Calculated properties

crystal, case, theory, remark, result
4H-SiC, "Co_Si defect, 4H polytype, charge -1, spin 2, on the hexagonal site of Si, about Cs symmetry, nucleus: Si with 4 C at 1.84 to 1.90 Å, 3.08 Å from the atom with the most spin", PBEsol on HSE06 geometries, the ground state is unsure; not a gapped ground state in this method, integrated spin magnetization in the atom's Voronoi volume 0.024 electrons
Si, "Sn_Si-V_Si, charge +1, spin 1/2, about C2h symmetry, nucleus: Si with 4 Si at 2.35 to 2.36 Å, 3.89 Å from the atom with the most spin, mean of 4 alike", HSE, sensitive to the k-mesh, integrated spin magnetization in the atom's Voronoi volume 0.020 electrons; atomic s spin population ρ_s (PAW sphere) 0.001 electrons; p-projected spin magnetization within the atom's PAW sphere 0.009 electrons; d contribution to the site's PAW-sphere spin magnetisation 0.001 electrons
baddeleyite-type HfO₂, "La_Hf-V_O, charge -2, spin 1/2, on the O site with 3 Hf at a mean 2.08 Å, about C1 symmetry, nucleus: Hf with 6 O at 2.13 to 2.44 Å, with the most spin", DD-PBE0 on HSE06 geometries, -, integrated spin magnetization in the atom's Voronoi volume 0.372 electrons
low quartz (SiO₂), "C_O-P_Si, charge +1, spin 1, about C1 symmetry, nucleus: P with 3 O at 1.53 Å and 1 C at 1.71 Å, part of the defect, 1.71 Å from the atom with the most spin", HSE, -, integrated spin magnetization in the atom's Voronoi volume 0.064 electrons; atomic s spin population ρ_s (PAW sphere) -0.007 electrons; p-projected spin magnetization within the atom's PAW sphere -0.006 electrons; d contribution to the site's PAW-sphere spin magnetisation 0.039 electrons